1. amorphous HfO<sub>2</sub> with 6.7×10¹⁴ OH/cm², H2O adsorbed on a full inhibitor layer of butyl(dimethylamino)dimethylsilane (bound by SiMe2(nBu)(NMe2) + H* → SiC6H15* + C2H7N; 2.5 per nm²), 1.19 nm² cell: transition-state theory on ωB97M-V//r2SCAN+rVV10 (remark: r2SCAN+rVV10 missed its lab check on layers' densities and losses; one patch of a glass that a learned potential made) Arrhenius activation energy of molecular desorption at 250 °C 0.98 eV, common logarithm of k<sub>des</sub> in s⁻¹ for the molecularly adsorbed species leaving intact at 150 °C 5.2, common logarithm of k<sub>des</sub> in s⁻¹ for the molecularly adsorbed species leaving intact at 250 °C 7.4, common logarithm of k<sub>des</sub> in s⁻¹ for the molecularly adsorbed species leaving intact at 350 °C 8.9, common logarithm of k<sub>des</sub> in s⁻¹ for the molecularly adsorbed species leaving intact at 450 °C 10.0